Computed values

## MgHfB4 (space group Immm)
r²SCAN results
absorption of a small sphere in water (400 to 700 nm): 14 μm²/μm³
absorption of a small sphere in water (700 to 1350 nm): 7.1 μm²/μm³

## Sr2Ag4Zn5 (space group Fmmm)
r²SCAN results
absorption of a small sphere in water (400 to 700 nm): 27 μm²/μm³
absorption of a small sphere in water (700 to 1350 nm): 4.7 μm²/μm³

## Ba2PdCuP2 (space group P-6m2)
r²SCAN results
absorption of a small sphere in water (400 to 700 nm): 18 μm²/μm³
absorption of a small sphere in water (700 to 1350 nm): 10 μm²/μm³

## Sr2TaNb4O9 (space group P4/mmm)
r²SCAN results
absorption of a small sphere in water (400 to 700 nm): 20 μm²/μm³
absorption of a small sphere in water (700 to 1350 nm): 8.0 μm²/μm³

## Ru2Al9 (space group P21/c)
r²SCAN results
absorption of a small sphere in water (400 to 700 nm): 11 μm²/μm³
absorption of a small sphere in water (700 to 1350 nm): 5.3 μm²/μm³

## CrRhPt (space group I4mm)
r²SCAN results
absorption of a small sphere in water (400 to 700 nm): 9.2 μm²/μm³
absorption of a small sphere in water (700 to 1350 nm): 2.5 μm²/μm³

## LaAg3Au (space group P21/m)
r²SCAN results
absorption of a small sphere in water (400 to 700 nm): 26 μm²/μm³
absorption of a small sphere in water (700 to 1350 nm): 5.4 μm²/μm³

## Ta2Pd9Sn (space group P4/mmm)
r²SCAN results
absorption of a small sphere in water (400 to 700 nm): 9.4 μm²/μm³
absorption of a small sphere in water (700 to 1350 nm): 2.7 μm²/μm³

## Y6Sb2AsSe3 (space group C2/m)
r²SCAN+rVV10 results
absorption of a small sphere in water (400 to 700 nm): 12 μm²/μm³
absorption of a small sphere in water (700 to 1350 nm): 20 μm²/μm³

## LaIrIn2Bi (space group P4/mmm)
r²SCAN+rVV10 results
absorption of a small sphere in water (400 to 700 nm): 13 μm²/μm³
absorption of a small sphere in water (700 to 1350 nm): 5.6 μm²/μm³

## BaPtGa3 (space group Cmcm)
r²SCAN results
absorption of a small sphere in water (400 to 700 nm): 21 μm²/μm³
absorption of a small sphere in water (700 to 1350 nm): 5.0 μm²/μm³

## MgRuZn (space group Imma)
r²SCAN results
absorption of a small sphere in water (400 to 700 nm): 16 μm²/μm³
absorption of a small sphere in water (700 to 1350 nm): 6.6 μm²/μm³